First-principles data

## non-crystalline InGaZnO4, O atom (bonded to 2 In and 1 Ga; 3.18 Å from the defect) at interstitial H (charge -1; as a hydroxyl; nearest metals Zn at 2.2 Å, Ga at 2.2 Å, Ga at 2.6 Å, Zn at 2.8 Å and In at 3.1 Å)
r2SCAN results
remark: such values missed their lab check; a learned potential made the glass; metals trap two of the electrons, and in HSE06 such forms are almost never as stable as charge +1; includes a lasting rearrangement of the glass
nuclear quadrupole coupling constant C_Q of ¹⁷O: 5.30 MHz
quadrupolar asymmetry parameter η_Q: 0.25